When an O atom (bonded to 1 In, 1 Ga and 1 Zn at 1.86 to 2.08 Å) in InGaZnO4 (amorphous, quench rate = 270 K/ps) (non-defective cell, melt-quench realization 5) is calculated with LAK on r2SCAN geometries (remark: such values missed their lab check; a learned potential made the glass), the nuclear quadrupole coupling constant C_Q of ¹⁷O is 2.63 MHz.